First-principles data

With r2SCAN+rVV10, from the optical spectrum, we obtain for Bi2InTe4 (R-3m) a conduction-electron plasma energy of 2.59 eV.